We ran r2SCAN+rVV10 on NpNa₂Br₆ (#136) and found that its electron DOS effective mass is 14 mₑ, its effective density of states for electrons at T = 300 K is 1.2e+21 cm^-3, its gap to the next-higher conduction band in the same spin channel is 0.01 eV, its separation between the spin-up and spin-down conduction band minima is 0.98 eV, its effective mass of holes is 38 mₑ and its density of states effective mass of holes is 9.1 mₑ.